We ran PET-OMAD-S (machine-learned potential) on Al<sub>4</sub>BP<sub>5</sub> (R3m, rhombohedral) and found that its lowest zone-center optical phonon frequency (negative if imaginary) is 70.29 cm-1. We ran GGA-PBEsol on MgHfO<sub>3</sub> (Cmcm, orthorhombic) and found that its m<sub>e</sub>* is 0.75 m_e. When La<sub>6</sub>LuScO<sub>2</sub> (Fm-3m, cubic) (-1% biaxial strain in the (001) plane) is calculated with GGA-PBEsol, the atomic volume is 25.5 Å³/atom. When CaAgSeI (R-3m, rhombohedral) (on the lattice of CaAgTeI) is calculated with HSE06+D3, the mean nearest-neighbour distance is 2.902 Å and the mean bond length between the Se site and its 7 nearest neighbours is 2.903 Å.